Computed values

Within HSE06 on r²SCAN geometries, an O atom (bonded to 4 In at 2.11 to 2.21 Å) in amorphous InGaZnO_x (In/Ga/Zn molar ratio 4/1/1) (defect-free, melt-quenched sample 1) (remark: such values missed their lab check; a learned potential made the glass) is found to have a ¹⁷O quadrupolar coupling constant C_Q of -1.61 MHz.
Within HSE, one N atom replacing one O atom in amorphous In-Zn oxide (In:Zn atomic ratio 1:3) (remark: a learned potential made the glass; not checked against measurements, and a related check on crystals missed; a single hole may be bound too weakly) is found to have a standard deviation over sites of the effective correlation energy U of 0.30 eV.
Within r²SCAN with semicore states, the 90 O atoms in amorphous InGaZnO_x (In/Ga/Zn molar ratio 5/1/6) (defect-free, melt-quenched sample 2) (remark: such values missed their lab check; a learned potential made the glass) is found to have an average magnitude of the ¹⁷O quadrupole coupling constant C_Q over all O atoms of 2.65 MHz, a mean absolute ¹⁷O quadrupolar coupling constant C_Q over the 21 sites coordinated by 3 metal atoms of 3.71 MHz and a mean absolute ¹⁷O quadrupolar coupling constant C_Q over the 69 sites coordinated by 4 metal atoms of 2.32 MHz.
the reaction CH2C(C)CH* → CH2CC* + CH* on Al-terminated RuAl(100) precovered with 1.9 tmm per nm² (1.07 nm² cell, tmm: trimethylenemethane) was studied in harmonic transition-state theory on RPBE//rev-vdW-DF2 (remark: the barrier may be far too high, as the path may not begin at the reactant's lowest pose), where its lg(k<sub>fwd</sub>/s⁻¹) at 200 °C equals -2.4, its lg(k<sub>fwd</sub>/s⁻¹) at 300 °C equals 0.3, its lg(k<sub>fwd</sub>/s⁻¹) at 400 °C equals 2.3 and its log10(k<sub>rev</sub>/s⁻¹) at 300 °C, per site at unit coverages equals 0.6.